Computed values

At the ωB97X-D3(BJ) level, gaseous AlH3⁺ (doublet, cation of: aluminium trihydride) shows a shortest centre–ligand Al–H bond distance of 1.543 Å, a longest center-to-ligand Al–H distance of 1.670 Å, a θ$_{min}$(H–Al–H) of 64 deg and a max. bond angle H-Al-H of 148 deg.